First-principles data

When ZrCl2 adsorbed on Al-terminated D023-ZrAl3(110) is calculated with rev-vdW-DF2, the nearest surface Al distance from adsorbate Zr is 2.82 Å, the nearest surface Al distance from adsorbate Cl is 2.54 Å and the maximum Zr–Cl bond distance in the adsorbate is 2.48 Å.